Task: estimate the SevenNet-0 (machine-learned potential) result for rhombohedral In3BP3As (#160).
Answer: formation energy 0.08 eV per atom

Task: estimate the r²SCAN result for monoclinic CsHgBrI2 (#11).
Answer: formation energy -1.17 eV per atom

Q: What does PBEsol give for tetragonal Mo2Ru3 (#139)?
A: The formation energy is 0.26 eV per atom.

Q: What does r2SCAN+D3(BJ) give for orthorhombic K4SiGeAs4 (#23) (remark: doubtful: it includes the strain energy of another functional's geometry)?
A: The formation energy is -0.55 eV per atom.

Q: What does RPA@PBEsol give for CaCrMnP2 (I-4m2) (remark: doubtful: it includes the strain energy of another functional's geometry)?
A: The formation energy is -0.71 eV per atom.

Q: What does PBEsol give for Rb2AcYSe4 (P2/m)?
A: The formation energy is -1.75 eV per atom.

Task: estimate the PBEsol result for tetragonal Ti2V2Ir (#139).
Answer: formation energy -0.44 eV per atom

Task: estimate the r²SCAN result for Hf4NiAl (I422).
Answer: formation energy -0.26 eV per atom

Task: estimate the SevenNet-0 (machine-learned potential) result for tetragonal Ta2SbAsO10 (#81).
Answer: formation energy -2.02 eV per atom

Task: estimate the HSE06 result for cubic LiTaIrGa (#216) (remark: doubtful: it includes the strain energy of another functional's geometry).
Answer: formation energy -0.74 eV per atom

Q: What does vdW-DF2 give for AsP7 (P1)?
A: The formation energy is 0.02 eV per atom.

Task: estimate the PET-OMAD-S (machine-learned potential) result for monoclinic ZnInCd3 (#8).
Answer: formation energy 0.09 eV per atom

Q: What does PET-MAD-S 1.6 (machine-learned potential) give for Fr2CaZnI6 (P-3m1)?
A: The formation energy is -1.61 eV per atom.

Q: What does r2SCAN+SOC give for orthorhombic HgF2 (mercuric fluoride) (#62)?
A: The formation energy is -1.59 eV per atom.
Measurements on HgF2 (Fm-3m) find a formation enthalpy of -400 kJ/mol (298 K).

Task: estimate the PBEsol result for tetragonal CaPd2P2 (#123).
Answer: formation energy -0.88 eV per atom

Task: estimate the PBEsol result for triclinic AgSO4 (silver(II) sulfate) (#2).
Answer: formation energy -0.98 eV per atom

Q: What does r²SCAN give for Mg2BeZnSe4 (I-42m)?
A: The formation energy is -1.14 eV per atom.

Q: What does r²SCAN give for monoclinic CuAgCdSnS2Te2 (#5)?
A: The formation energy is -0.35 eV per atom.

Q: What does HSE06 give for rhombohedral In3AlTe6 (#146)?
A: The formation energy is -0.35 eV per atom.

Task: estimate the r²SCAN result for orthorhombic KNaMgSiS4 (#23).
Answer: formation energy -1.33 eV per atom

Task: estimate the MACE-MPA-0 (machine-learned potential) result for rhombohedral SrAg2Zn (#160).
Answer: formation energy -0.21 eV per atom

Task: estimate the rVV10 result for monoclinic PtS2Cl2 (#12).
Answer: formation energy -0.54 eV per atom

Q: What does BEEF-vdW give for rhombohedral SrMgCu2 (#166)?
A: The formation energy is -0.12 eV per atom.

Task: estimate the PET-OMat-S (machine-learned potential) result for hexagonal HfPtGa (#187).
Answer: formation energy -0.83 eV per atom